Formula  Space group  Case  Theory  Remark  Result
Ba3Au2Zn2P4  P-3m1  Cu substituting for Zn, 1 in 8  HSEsol  -  density of states within about 0.4 eV of the Fermi level 0.060 states/eV per atom
rhombohedral Ru2 Te3  R-3, rhombohedral  -  GGA-PBEsol  -  density of states within about 0.4 eV of the Fermi level 0.731 states/eV per atom; shear modulus (Hill average) 17.21 GPa; Young's modulus (Hill average) 48.34 GPa; elastic constant C11 119.0 GPa; elastic constant C12 91.16 GPa; elastic constant C13 56.28 GPa
tetragonal Mo1 Ru1 V2  P4/mmm, tetragonal  point defect Ni_Ru, 1 in 8  r²SCAN  -  density of states within about 0.4 eV of the Fermi level 0.670 states/eV per atom
hexagonal Ca5 Mg1  P-6m2, hexagonal  -  HSE06  -  density of states within about 0.4 eV of the Fermi level 0.912 states/eV per atom
Pt2Si  I4/mmm  -  LDA  doubtful  density of states within about 0.4 eV of the Fermi level 0.274 states/eV per atom
Ti2AlN MAX phase  -  point defect As_Al, 1 in 8  mBEEF  -  density of states within about 0.4 eV of the Fermi level 0.415 states/eV per atom
tetragonal Mg3 Pt4 Zn1  I4/mmm, tetragonal  neutral point defect Vac_Zn, 32-atom cell  HSE06  -  density of states within about 0.4 eV of the Fermi level 0.199 states/eV per atom
hexagonal Al1 C1 Ta1 Zr1  P6_3mc, hexagonal  point defect O_C, 12.5% O  LDA  -  density of states within about 0.4 eV of the Fermi level 0.345 states/eV per atom
tetragonal Al1 Co5 Nb1 Ti1  P4/mmm, tetragonal  neutral point defect Al_Co (next to 8 Co and 4 Nb), 32-atom cell  GGA-PBEsol  -  density of states within about 0.4 eV of the Fermi level 0.518 states/eV per atom; net spin moment of the cell 0.000 μB; largest spin moment on one atom 0.000 μB
trigonal Al8 Ca1 Sr3  P3m1, trigonal  -  LDA  -  density of states within about 0.4 eV of the Fermi level 0.503 states/eV per atom
monoclinic Ca3 In3 Zn8  C2/m, monoclinic  point defect Cd_In (8-fold site), 1 in 6  GGA-PBEsol  -  density of states within about 0.4 eV of the Fermi level 0.388 states/eV per atom
cubic As1 Ni2  Fm-3m, cubic  point defect Ga_As, 12.5% Ga  HSE06  -  density of states within about 0.4 eV of the Fermi level 0.606 states/eV per atom